With BLYP+D3(BJ), we obtain for Cu$_{3}$AgAl$_{4}$O$_{8}$ (R-3m) an electron effective mass of 0.60 m₀.

With r²SCAN+D3(BJ)-ATM, we obtain for C$_{4}$H$_{11}$NO$_{2}$S (Pmn2$_{1}$) an electron effective mass of 0.99 m₀.

With GGA-PBEsol, we obtain for ZnIn$_{4}$P$_{4}$Se (R3m) (+1.6% biaxial strain in the (0001) plane) an electron effective mass of 0.04 m₀.

With TASK, we obtain for ordered Sn$_{0.5}$Si$_{0.5}$O$_{2}$ (F-43m) an electron effective mass of 0.57 m₀.

With HSE, we obtain for Li$_{3}$NbS$_{2}$Se$_{2}$ (Cmm2) an electron effective mass of 1.67 m₀.

Calculations on C$_{7}$H$_{10}$O$_{5}$ (P2$_{1}$) (at 3 GPa) with r²SCAN+D3(BJ) (remark: doubtful: two programs disagree under rVV10) yield an electron effective mass of 3.86 m₀.

With vdW-DF3-opt1, we obtain for SrS$_{3}$ (Aea2) (+1.2% biaxial strain in the (001) plane) (remark: doubtful: the result may have an error that comes from the set-up or the analysis) an electron effective mass of 0.83 m₀.

Calculations on BeO (P4$_{2}$/mnm) (+1% biaxial strain in the (100) plane) with mBEEF yield an electron effective mass of 0.58 m₀.